Computed values

* gas-phase dissociative ionization e⁻ + PhPO3H2 → C6H6O2P (SMILES O=[P](O)c1ccccc1) + OH⁺ + 2 e⁻, parent molecule: phenylphosphonic acid: B2GP-PLYP-D3(BJ)//ωB97X-D3(BJ) (remark: not checked against measurements) thermochemical onset at 0 K 17.91 eV
* gas-phase electron-impact dissociative ionization GaH(OH)<sub>2</sub> + e⁻ → OH⁺ + GaH(OH) + 2e⁻: ωB97M-V//ωB97X-D3(BJ) (remark: not checked against measurements) thermochemical onset at 0 K 17.41 eV
* NO on Si(100)-(2×1) where every dimer carries one OH on one atom and one H on the other, the OH always on the same side of the row, coverage 0.85 per nm², intact: r2SCAN+rVV10 (remark: at best metastable, as a reacted form is lower in r2SCAN+rVV10) Bader charge on the adsorbate (net, positive for electron loss) -0.01 e, shift in the local vacuum level above the surface upon adsorption 0.05 eV, absolute value of the Hirshfeld magnetic moment on the adsorbate 0.94 μB
* 0.25 ML O(fcc)/Ir(111)-(2×2), Zr atom (bonded to 4 N, and to O and Ir of the surface) of intact adsorbed Zr(NMe2)4, coverage 0.98 per nm²: r2SCAN ΔSCF on r2SCAN+rVV10 geometries (remark: its lab check passed, but had no case like this; its calibration, in a metal, may not carry over; less sure for a transition metal in a compound) Zr 3d5/2 binding energy (referenced to the Fermi level, calibrated to one measured line) 180.13 eV